Calculated properties

1. Ta3Nb2B6 (Amm2): r²SCAN shear modulus 224 GPa, Young's modulus 538 GPa
2. V₂RuN (P6₃/mmc, no. 194): r²SCAN shear modulus 142 GPa, Young's modulus 367 GPa
3. Ba3Sc2O7 (I4/mmm): r²SCAN shear modulus 46 GPa, Young's modulus 121 GPa
4. MnUO4 (Imma): r2SCAN+U shear modulus 53 GPa, Young's modulus 134 GPa